First-principles data

crystal	space group	case	functional	remark	result
InSnBi	P3m1	-	HSE06	-	DOS near E_F (about ±0.4 eV) 0.466 states/eV per atom
MnCu4ZnGa2	P4/mmm	-	MACE-MPA-0 (machine-learned potential)	-	VRH shear modulus G 29.16 GPa; modulus of elasticity (Hill average) 80.23 GPa; elastic tensor component C11 151.1 GPa; elastic tensor component C12 70.40 GPa; elastic tensor component C13 104.2 GPa; elastic tensor component C33 109.6 GPa
Ca1 O2	No. 139	-	r²SCAN	-	atomic volume 12.1 A^3/atom
Bi1 S2 Sc3	No. 71	-	r²SCAN	-	a-axis length 3.850 angstrom; b-axis length 5.597 angstrom; length of lattice vector c 11.64 angstrom; crystal density 5.401 g/cm3; mean nearest-neighbour (NN) spacing 2.642 angstrom; mean nearest-neighbour (NN) distance of sulfur for a coordination number of 6 2.701 angstrom
Ge1 Se4 Sn1	No. 82	1 + 1 superlattice	MACE-MPA-0+D3(BJ) (machine-learned potential)	-	E_form -0.30 eV per atom
HgCu2SbSe2S2	Fmm2	1 + 1 superlattice	r²SCAN	-	mean nearest-neighbour (NN) distance of selenium for a coordination number of 4 2.552 angstrom
GdLuCu2Si2	P-3m1	1 + 1 superlattice	r²SCAN	-	atomic volume 18.2 A^3/atom
Pd3Cu2Sb	Cmmm	-	mBEEF	doubtful: it includes the strain energy of another functional's geometry	E_form -0.32 eV per atom
Ge1 Sn1 Y2	No. 38	1 + 1 superlattice	rMS-RPBEl	-	DOS near E_F (about ±0.4 eV) 0.515 states/eV per atom
Al1 Ga1 Ni1 Pt2 Ti1	No. 25	1 + 1 superlattice	r2SCAN+rVV10	-	DOS near E_F (about ±0.4 eV) 0.631 states/eV per atom
Co1 Ni1 Ta4	No. 65	2 + 2 superlattice	EAM (force field)	-	VRH shear modulus G 50.10 GPa; modulus of elasticity (Hill average) 136.3 GPa; ν_VRH 0.361; longitudinal sound speed in the polycrystalline material 3.923 km/s; S-wave velocity of the polycrystalline material 1.831 km/s; Debye temperature derived from elastic moduli 245.7 K
Cd5 Mg5 Y2	No. 47	1 + 1 superlattice	HSE06	-	DOS near E_F (about ±0.4 eV) 0.404 states/eV per atom
Ni1 O2	-	isolated sheet, two layers, parallel, O over Ni	HSE06+D3	-	calculated direct band gap 3.035 eV; adhesion energy between the two layers 0.254 J/m²
Ca2 Co3 Ni1 Sr2	No. 25	1 + 1 superlattice	GGA-PBEsol	-	atomic volume 23.0 A^3/atom
Mn2NiPdAl4	Pmmm	2 + 2 superlattice	GGA-PBEsol	-	E_form -0.51 eV per atom
Au1 Ba4 Cu1 Pt2	No. 160	2 + 2 superlattice	r²SCAN	-	crystal density 6.358 g/cm3; mean nearest-neighbour (NN) spacing 3.003 angstrom; a-axis length 4.647 angstrom; length of lattice vector c 100.6 angstrom; mean nearest-neighbour (NN) distance of copper for a coordination number of 3 2.683 angstrom; mean nearest-neighbour (NN) distance of gold for a coordination number of 3 2.683 angstrom